r2SCAN+rVV10 gives C12H10Cl2ZnN2O4 in P-1, triclinic (remark: doubtful: it includes the strain energy of another functional's geometry) a formation energy from the elements of -0.5 eV per atom.
PET-OMat-S (machine-learned potential) gives InAu2Mg in Fm-3m, cubic a formation energy from the elements of -0.4 eV per atom.
GGA-PBEsol gives In3Ru7 in C2/m, monoclinic a formation energy from the elements of 0.3 eV per atom.
LAK predicts that Hf2Sr3S7 in I4/mmm, tetragonal (remark: doubtful: it includes the strain energy of another functional's geometry) has a formation energy from the elements of -2.1 eV per atom.
mBEEF gives Pt2WTiSi4 in P2/m, monoclinic (remark: doubtful: it includes the strain energy of another functional's geometry) a formation energy from the elements of -0.4 eV per atom.
r²SCAN gives kotulskite (PdTe) in P63/mmc, hexagonal a formation energy from the elements of -0.4 eV per atom. Experimentally, PdTe (P63/mmc) has a formation enthalpy of -9 kcal/mol (298 K).
r²SCAN predicts that Hg3Pb3S2Se4 in Cm, monoclinic has a formation energy from the elements of -0.4 eV per atom.
GGA-PBEsol predicts that Na3TaO4 in I-42m has a formation energy from the elements of -2.3 eV per atom.
r²SCAN predicts that BiNbTi in P4/nmm, tetragonal has a formation energy from the elements of 0.0 eV per atom.
N12 gives In5Au3Ag3Pd in P3m1, trigonal a formation energy from the elements of 0.0 eV per atom.
PET-MAD-S 1.6 (machine-learned potential) predicts that PtRhScCd in F-43m, cubic has a formation energy from the elements of -0.8 eV per atom.
PET-MAD-S 1.6+D3(BJ) (machine-learned potential) gives CdAs2S4 in R-3m, rhombohedral a formation energy from the elements of -0.3 eV per atom.
HSE gives Ag2ScNaCl6 in R3, rhombohedral a formation energy from the elements of -1.5 eV per atom.
PET-OMAD-S (machine-learned potential) predicts that Sn4Rh4La3 in Immm, orthorhombic (remark: doubtful: it relaxed to a cell whose proportions differ from the given one's by over 8%) has a formation energy from the elements of -0.8 eV per atom.
GGA-PBEsol predicts that LaLuH2O2S2 in Pm has a formation energy from the elements of -2.1 eV per atom.
r²SCAN predicts that CuPtAsO in P4/nmm, tetragonal (remark: doubtful) has a formation energy from the elements of -0.4 eV per atom.
GGA-PBEsol predicts that InGaPSb in P3m1 has a formation energy from the elements of -0.2 eV per atom.
PET-OMAD-S (machine-learned potential) predicts that ZnCuAgSiSe4 in I-4, tetragonal has a formation energy from the elements of -0.3 eV per atom.
HSE gives Hf3TiBi2As2 in P-3m1 (P-3m1 order with 50% unlike pairs) (remark: doubtful: it includes the strain energy of another functional's geometry) a formation energy from the elements of -0.7 eV per atom.
r2SCAN+D3(BJ) gives C8H10N2O6 in P1, triclinic (remark: doubtful: it includes the strain energy of another functional's geometry) a formation energy from the elements of -0.5 eV per atom.
r2SCAN+D3(BJ) predicts that Zn2SnMgO4 in Imm2, orthorhombic (remark: doubtful: it includes the strain energy of another functional's geometry) has a formation energy from the elements of -1.6 eV per atom.
optB88-vdW predicts that PtWS2Se2 in Cm, monoclinic (remark: doubtful: it includes the strain energy of another functional's geometry) has a formation energy from the elements of -0.4 eV per atom.
mBEEF gives GdSc2ZnN in P4/mmm a formation energy from the elements of -0.9 eV per atom.
vdW-DF-C09 gives Pb2TiTaO6 in P4/mmm (remark: doubtful: it includes the strain energy of another functional's geometry) a formation energy from the elements of -2.5 eV per atom.